When monoclinic BiBrCaS2 [C2/m, monoclinic] (+2% equibiaxial strain in (010)) is calculated with DFT-r2SCAN, the longest distance from Br to its first shell of neighbours is 2.866 Å and the strain normal to the (010) plane is -0.843 %.